Calculated properties

Co on Ga's site at the perfect basal screw dislocation in GaN (P63mc) (Burgers vector 1/3⟨11-20⟩, line along ⟨11-20⟩, core structure: shuffle set, in the middle of a six-membered ring, one defect per 12.7 Å of line) was studied in r²SCAN, where its distance from Co to its nearest atom (in the bulk, charge -1) equals 2.01 Å, its Löwdin charge of Co (in the bulk, charge -1) equals 1.22 e and its Hirshfeld moment of Co (in the bulk, charge -1) equals 2.50 μB.

a single interstitial Co atom in a-SrTiO₃ (charge state 0, averaged over the lowest-energy site in each cell) was studied in r²SCAN (remark: this method missed its lab check; a learned potential made the glass), where its distance from Co to its nearest atom equals 1.90 Å.